1. rhombohedral GeKSb (R3m): PET-OMat-S (machine-learned potential) average volume per atom 33.3 Å³/atom
2. orthorhombic intermetallic V5Mo (Cmmm): LDA density of states within about 0.2 eV of the Fermi energy 1.360 states/eV per atom
3. monoclinic PRuSe (P2_1/c): r2SCAN d_min(Se–first shell) 2.395 angstrom, longest Se–X distance (X = first-shell neighbor) 2.446 angstrom
4. Au2AgIn2Sn (P-4m2), -0.75% biaxial strain in the (001) plane: PBEsol lowest ω_opt(Γ) (< 0 if imaginary) 39.90 cm⁻¹
5. Ag2HgSiTeSe3 (Pmn21): MACE-MPA-0 (machine-learned potential) enthalpy of formation -0.24 eV atom⁻¹
6. tetragonal CaMgP4Si2 (I-4): PET-OMat-S (machine-learned potential) (remark: doubtful: the cell and its end members may not have kept one structure) excess enthalpy over a mechanical mixture of I-42d MgSiP2 and I-42d CaSiP2 42.86 meV per atom
7. B4P3Sb (Amm2), +1.5% uniaxial strain along [001]: HSE06 calculated electronic band gap 0.95 eV
8. cubic AgBr6Cs2P (Fm-3m): r2SCAN hole eff. mass (directional harmonic avg.) 0.349 mₑ